{"compound": "a-InGaZnO4 cooled at a rate of 270 × 10¹² K/s", "system": "O atom (neighbours Ga at 1.82 Å (which has 4 O), Ga at 1.88 Å (4 O), In at 2.28 Å (6 O); 2.59 Å from the defect) at an O vacancy (charge 0; the missing O was bonded to 2 In and 1 Ga; nearest metals In at 1.7 Å, In at 2.1 Å, Ga at 2.4 Å, Ga at 3.1 Å and Ga at 3.4 Å), spectrum broadened by 1 eV, photon energies calibrated using the experimental ZnO peak", "method": "r²SCAN with half a core hole", "remark": "such values missed their lab check; a learned potential made the glass; the structure isn't a minimum in HSE06", "O K-edge onset energy (σ = 0.25 Mb) [eV]": 532.45, "centre of gravity of the oxygen K-edge X-ray absorption spectrum over 528–548 eV [eV]": 538.61, "photon energy of the 1st of 3 absorption maxima at the oxygen K edge [eV]": 534.6, "position of the 2nd of 3 oxygen K-edge absorption peaks [eV]": 535.8, "O K-edge photoabsorption peak location (no. 3 of 3) [eV]": 545.9}